First-principles data

compound; case; theory; remark; difference of the Ta 4f binding energy from that of gaseous TaF5 (the solid's counted from the Fermi level, and the gas's from the vacuum level) [eV]; core-level Ta 4f binding-energy shift (relative to the mean line inside the electrode without the defect) [eV]
m-HfO₂(001) between two TaN(001) contacts; "Ta atom (bonded to 5 N at 1.97 to 2.53 Å; 2.0 Å from the defect's centre; in the electrode's outer plane) at an O vacancy (2.0 Å into the monoclinic HfO2(001) from the electrode's outer plane) in a stack"; r2SCAN ΔSCF; "atoms' shifts narrowly missed their lab check; one small model of the interface; the stack has a lower, rebuilt form; atoms move off their sites"; -11.60; 0.34